Simulation summary

Formula, Symmetry, System, Method, Calculated band gap [eV]
Li₄CoSn₂S₇, No. 5, -, HSE06, 3.06
ZnIn4P4Se, R3m, -, r²SCAN, 0.98
Cu₂MnSbS₄, No. 42, 120° spiral spin structure, HSE06, 0.00
CaTi₂O₅, No. 2, lattice parameters set to CaGe₂O₅ values, r²SCAN, 3.39